First-principles data

NbTi3Ge4 (Pmmm)
functional: PBEsol
lattice constant a: 3.645 Å
lattice constant b: 4.622 Å
lattice constant c: 7.493 Å
density: 6.932 g/cm³
mean distance to the nearest neighbour: 2.605 Å
shortest distance from Ti to its first shell of neighbours: 2.582 Å

Janus SnSSe
functional: PBE+D3(BJ)
lattice constant a: 3.754 Å
lattice constant c: 5.912 Å
density: 5.287 g/cm³
mean distance to the nearest neighbour: 2.643 Å

Co3Pt2Cu3 (P4mm), biaxially strained by -3% in the (001) plane
functional: PBEsol
lattice constant a: 3.536 Å
lattice constant c: 7.535 Å
density: 13.36 g/cm³
mean distance to the nearest neighbour: 2.481 Å
shortest distance from Co to its first shell of neighbours: 2.448 Å
longest distance from Co to its first shell of neighbours: 2.685 Å

MgSb2VO6 (R3)
functional: PBE+U
lattice constant a: 5.653 Å
lattice constant c: 14.45 Å